{"formula": "ordered Cs0.5K0.5CaSb", "sg": "P4mm", "xc": "DFT-PBEsol", "V/N [A^3/atom]": 39.9}
{"formula": "ordered Hf0.5Ti0.5Ni2", "sg": "F-43m", "xc": "HSEsol", "mean density of states in a window of roughly ±0.4 eV centred on EF [states/eV per atom]": 0.624}
{"formula": "OsAl", "case": "(110) film, about 11 Å thick, with Ir for the outermost Os", "xc": "DFT-HSE06", "work function φ [eV]": 4.90}
{"formula": "CuCl4", "sg": "C2/m", "xc": "r2SCAN+D3(BJ)", "formation energy from the elements [eV per atom]": -0.47}
{"formula": "Ru3Ga", "sg": "P63/mmc", "xc": "DFT-PBEsol", "remark": "doubtful: the cell is unstable against strain in DFT", "bulk modulus B0 [GPa]": 274}
{"formula": "LiBaGaP2", "sg": "C2/m", "case": "(100) surface, 21.6 Å thick film", "xc": "DFT-PBEsol", "computed VBM–CBM gap [eV]": 0.41}
{"formula": "Rh2In3", "sg": "P-3m1", "case": "(0001) surface, 10.9 Å thick film", "xc": "DFT-HSE06", "mean density of states in a window of roughly ±0.2 eV centred on EF [states/eV per atom]": 0.450}
{"formula": "MgYCo3Cu", "sg": "R3m", "xc": "DFT-r2SCAN", "magnetic moment [Bohr magnetons per atom]": 0.60}
{"formula": "Fe3Al", "sg": "P63/mmc", "case": "(0001) surface, 10.3 Å thick film", "xc": "DFT-HSE06", "mean density of states in a window of roughly ±0.2 eV centred on EF [states/eV per atom]": 0.375, "degree of spin polarisation around EF [%]": -2.80, "largest atomic spin magnetic moment [Bohr magnetons]": 3.158}
{"formula": "Al7P2As5", "sg": "I-4m2", "case": "Zn_Al (site 2 of 4), 1 in every 14 substituted", "xc": "r2SCAN+D3(BJ)-ATM+SOC", "remark": "doubtful: it includes the strain energy of another functional's geometry", "substitution energy E_sub [eV]": 1.55}
{"formula": "CaTi2O4", "sg": "Cmcm", "case": "Mg_Ca, 1 in every 6 substituted", "xc": "r2SCAN+SOC", "mean density of states in a window of roughly ±0.4 eV centred on EF [states/eV per atom]": 0.417}
{"formula": "FeAsO4", "sg": "P-1", "case": "neutral Li interstitial, 36-atom cell", "xc": "DD-r2SCANH", "computed widest band gap in the vicinity of the Fermi level [eV]": 1.896, "computed energy gap between occupied and unoccupied states [eV]": 0.733, "total magnetic moment per cell [Bohr magnetons]": 1, "largest atomic spin magnetic moment [Bohr magnetons]": 4.150}
{"formula": "YHBrI", "sg": "P-3m1", "xc": "SevenNet-0+D3(BJ) (machine-learned potential)", "softest optical mode frequency at q = 0 (negative if unstable) [1/cm]": 13.58}
{"formula": "Sc6NiZn5", "sg": "Cmmm", "case": "(010) surface, 13.9 Å film", "xc": "DFT (LDA)", "work function φ [eV]": 3.32}
{"formula": "ZrSSe", "sg": "Pmn21", "case": "sheet, 5 layers", "xc": "TASK", "remark": "doubtful", "CBM depth below vacuum [eV]": 4.86}
{"formula": "Co8PdS8", "sg": "I4/mmm", "case": "Sn_Co, 1 in every 16 substituted", "xc": "DFT (LDA)", "remark": "doubtful: it includes the strain energy of another functional's geometry", "substitution energy E_sub [eV]": 3.55}
{"formula": "B-Ta2O5", "case": "neutral H_i, 28 atoms per supercell", "xc": "DD-RSH-CAM", "computed widest band gap in the vicinity of the Fermi level [eV]": 4.204, "computed energy gap between occupied and unoccupied states [eV]": 1.094, "total magnetic moment per cell [Bohr magnetons]": 0.999, "largest atomic spin magnetic moment [Bohr magnetons]": 0.538, "expt.": "undoped Ta2O5 (phase not stated): band gap = 4.2 eV (300 K)"}
{"formula": "ZrSnS4", "sg": "C2/m", "case": "isolated sheet, 2-layer slab", "xc": "HISS", "computed VBM–CBM gap [eV]": 2.45}
{"formula": "VSnPtSe6", "sg": "Cm", "case": "isolated sheet, 2-layer slab", "xc": "HSEsol", "remark": "doubtful: the run may have ended in a false, metastable or unconverged electronic or spin state", "largest atomic spin magnetic moment [Bohr magnetons]": 1.732}
{"formula": "Hf5In", "sg": "P4/mmm", "xc": "PET-OMat-S (machine-learned potential)", "G_VRH [GPa]": 34.73, "Young's modulus E in the Hill approximation [GPa]": 92.10, "elastic stiffness c11 [GPa]": 154.6, "elastic stiffness c12 [GPa]": 36.16, "elastic stiffness c13 [GPa]": 78.86, "elastic stiffness c33 [GPa]": 99.44}
{"formula": "Ba3MgGe2", "sg": "Ibam", "case": "(100) surface, 11.5 Å thick film", "xc": "DFT-r2SCAN", "average distance from each atom to its closest neighbor [Å]": 3.049, "extent of the slab's atomic coordinates along the surface normal [Å]": 11.82, "shortest interatomic contact [Å]": 2.801}
{"formula": "LaIrAl", "sg": "P-62m", "case": "(10-10) surface, 12.2 Å thick film", "xc": "DFT-PBEsol", "surface energy per unit area [J/m²]": 1.26}
{"formula": "MgIn2Se4", "sg": "P-42m", "case": "neutral Cu_i, 28-atom supercell, referenced to the pure elements", "xc": "PET-OMat-S (machine-learned potential)", "ΔEf [eV]": 0.09}
{"formula": "ordered Cs0.5Rb0.5BrF", "sg": "Cmcm", "xc": "DFT (LDA)", "V/N [A^3/atom]": 26.2}
{"formula": "Cu3AuIn8", "sg": "P422", "xc": "r2SCAN+SOC", "mean density of states in a window of roughly ±0.4 eV centred on EF [states/eV per atom]": 0.327}
{"formula": "Ir2Si", "sg": "Pnma", "xc": "DFT-r2SCAN", "mean density of states in a window of roughly ±0.4 eV centred on EF [states/eV per atom]": 0.452}
{"formula": "BaCuCoF6", "sg": "C2", "case": "(100) surface, 11.2 Å thick film", "xc": "HISS", "E_vac − E_VBM [eV]": 7.98}
{"formula": "Ni3Cu", "sg": "Cmmm", "xc": "SOGGA", "mean density of states in a window of roughly ±0.4 eV centred on EF [states/eV per atom]": 1.498, "degree of spin polarisation around EF [%]": -45.12, "largest atomic spin magnetic moment [Bohr magnetons]": 0.508}
{"formula": "Sr2Ni4Mg5Zn", "sg": "Cmmm", "xc": "DFT-r2SCAN", "mean density of states in a window of roughly ±0.4 eV centred on EF [states/eV per atom]": 0.530, "G_VRH [GPa]": 28.83, "Young's modulus E in the Hill approximation [GPa]": 73.52, "Hill-averaged Poisson ratio": 0.275, "vL (polycrystal) [km/s]": 4.721, "shear sound speed (polycrystalline) [km/s]": 2.630}
{"formula": "Ti3Sb", "sg": "I4/mcm", "case": "(101) surface, 11.6 Å film", "xc": "r2SCAN+SOC", "remark": "doubtful: it includes the strain energy of another functional's geometry", "surface energy per unit area [J/m²]": 1.55}
{"formula": "ScZn2BiO6", "sg": "R3", "xc": "r2SCAN50", "computed energy gap between occupied and unoccupied states [eV]": 6.205}
{"formula": "Co2AlSi", "sg": "P4/mmm", "case": "(110) surface, 7.6 Å film", "xc": "DFT-PBEsol", "work function φ [eV]": 5.01}